Calculated properties

Within r²SCAN, As(N) in Ca₂NiN₂ (space group I4/mmm) (substitution level 1/12) is found to have a net spin moment of the cell of 0.000 μB and a largest spin moment on one atom of 1.128 μB.
Se substituting for Si (11-fold site) in Fe3Al2Si3 (space group P-1) (1 in 12) was studied in PBEsol+U, where its net spin moment of the cell equals 14 μB and its largest spin moment on one atom equals 1.863 μB.
Ca(Lu) in pyrochlore Lu₂Sn₂O₇ (substitution level 1/8) was studied in r²SCAN (remark: doubtful: the moment doesn't fit the electron count, so bands are partly filled on this k-mesh), where its net spin moment of the cell equals 0.702 μB and its largest spin moment on one atom equals 0.045 μB.
Within DD-r2SCANH, Nb(Pt) in Ba₄PtO₆ (space group R3̄c) (substitution level 1/4) is found to have a net spin moment of the cell of 1 μB and a largest spin moment on one atom of 0.313 μB.
Within r2SCAN+D3(BJ), a neutral O vacancy (next to 2 Ti and 1 V) in Ti2VO5 (space group C2/c) (32-atom cell) is found to have a net spin moment of the cell of 12 μB and a largest spin moment on one atom of 2.025 μB.
B(C) in calcite CaCO₃ (space group R3̄c) (substitution level 1/8) was studied in r2SCAN+D3(BJ)-ATM, where its net spin moment of the cell equals 1 μB and its largest spin moment on one atom equals 0.231 μB.
Within GGA-PBEsol, Sb substituting for Se (site 2 of 5) in Cd8S3Se5 (space group P3m1) (1 in 15) (remark: doubtful: the moment doesn't fit the electron count, so bands are partly filled on this k-mesh) is found to have a net spin moment of the cell of 0.556 μB and a largest spin moment on one atom of 0.146 μB.
Within HSE, a neutral In vacancy (site 6 of 6) in In3PAs2 (space group P3m1) (48-atom cell) (remark: doubtful) is found to have a net spin moment of the cell of 0.999 μB.
Within r2SCAN+D3(BJ), neutral Cd(Sn) in ordered Cd₀.₅Zn₁.₅SnO₄ (space group R3̄m) (28-atom simulation cell) is found to have a net spin moment of the cell of 2 μB and a largest spin moment on one atom of 0.396 μB.
Mg substituting for In in HoAg2In (space group Fm-3m) (1 in 8) was studied in MS0 (remark: doubtful), where its net spin moment of the cell equals 16.14 μB and its largest spin moment on one atom equals 3.898 μB.
A neutral Sn interstitial in ZrTiSnS6 (space group P3m1) (36-atom cell) was studied in rVV10 (remark: doubtful: the moment doesn't fit the electron count, so bands are partly filled on this k-mesh), where its net spin moment of the cell equals 0.548 μB and its largest spin moment on one atom equals 0.043 μB.
Bi substituting for Pb in YCuPbS3 (space group Pnma) (1 in 8) was studied in SOGGA, where its net spin moment of the cell equals 0.979 μB and its largest spin moment on one atom equals 0.243 μB.
P substituting for O (site 3 of 3) in WAlO4 (space group C2/m) (1 in 24) was studied in r²SCAN, where its net spin moment of the cell equals 1 μB and its largest spin moment on one atom equals 0.295 μB.
Neutral V(As) (next to 4 Al) in ordered In₀.₂₅Al₀.₇₅P₀.₅As₀.₅ (space group P3m1) (32-atom simulation cell) was studied in vdW-DF2 (remark: doubtful), where its net spin moment of the cell equals 0.425 μB and its largest spin moment on one atom equals 0.028 μB.
Within GGA-PBEsol, a neutral Sc interstitial in Sc2S3 (space group R-3) (30-atom cell) (remark: doubtful) is found to have a net spin moment of the cell of 0.155 μB and a largest spin moment on one atom of 0.028 μB.
Within GGA-PBEsol, K₈BC₇ (space group P2) (well-separated dopants) is found to have a net spin moment of the cell of 2 μB, a largest spin moment on one atom of 0.174 μB and an interaction energy of the pair (negative for attraction) of 0.002 eV.